Simulation summary

low-density a-InGaZnO₄ model with ρ = 5.53 g·cm⁻³, O atom (bonded to 1 In, 1 Ga and 1 Zn; to 2 In, 1 Ga and 1 Zn without the defect; 2.40 Å from the defect) at an O vacancy holding one H (charge -1; as H on metal; the missing O was bonded to 1 In and 2 Zn; nearest metals Zn at 1.2 Å, In at 1.9 Å, Zn at 2.1 Å, Ga at 3.1 Å and Zn at 3.7 Å) | HSE06 on r2SCAN geometries (remark: such values missed their lab check; a learned potential made the glass; metals trap two of the electrons, and in HSE06 such forms are almost never as stable as charge +1; includes a lasting rearrangement of the glass) | ¹⁷O quadrupole coupling constant (C_Q): 4.73 MHz